r²SCAN ΔSCF on r²SCAN+rVV10 geometries gives a surface In atom (bonded to 4 O, and to 2 F of the adsorbate; 1.1 Å below the adsorbate-free surface's top heavy atom; one of 2 alike) beside reacted MoF6 (split into F5MoO (with O from the slab, on In) and F (on In)) on fluorinated (111) surface of cubic bixbyite In<sub>2</sub>O<sub>3</sub> with 3.4 bridging F atoms per nm² (0.56 nm⁻² coverage) (remark: its lab check passed, but had no case like this; its calibration, in a metal, may not carry over; other products may be lower) a core-level In 3d5/2 binding energy (from the vacuum level of the adsorbate-free surface, calibrated to one measured line) of 450.20 eV.
PBEsol ΔSCF on r²SCAN+rVV10 geometries predicts that a surface In atom (bonded to 3 P, and to C of the adsorbate; level with the adsorbate-free surface's top heavy atom) beside the adsorbed product of the step AlMe3 → AlMe2* + Me* on bare InP(110) surface (0.68 nm⁻² coverage) (remark: its lab check passed, but had no case like this; its calibration, in a metal, may not carry over; the product may have lower forms) has a core-level In 3d5/2 binding energy (from the vacuum level of the adsorbate-free surface, calibrated to one measured line) of 448.85 eV.